Calculated properties

bare Cu(100), ordered monolayer of the phosphonic acid C10H6F17O3P (R-PO(OH)2 → RPO3* + H2, R = 1H,1H,2H,2H-perfluorodecyl), 2.25 molecules per nm², 1 per cell | r²SCAN+rVV10 on rev-vdW-DF2 geometries (remark: this kind of calculation missed its lab check; such changes were mostly too negative) | ΔΦ: 1.44 eV
hydroxylated (0001) surface of α-Al$_{2}$O$_{3}$ with a bridging OH coverage of 15.3 per nm², ordered monolayer of the silanetriol C11H26O4Si (O-H* + R-Si(OH)3 → O-Si(OH)2R* + H2O, R = 11-hydroxyundecyl), coverage 5.11 molecules nm⁻², 1 per surface cell | optB88-vdW on rev-vdW-DF2 geometries (remark: this kind of calculation missed its lab check; such changes were mostly too negative; the silanes aren't cross-linked) | work function shift ΔΦ on coating (vacuum-level step, excluding band bending): 1.74 eV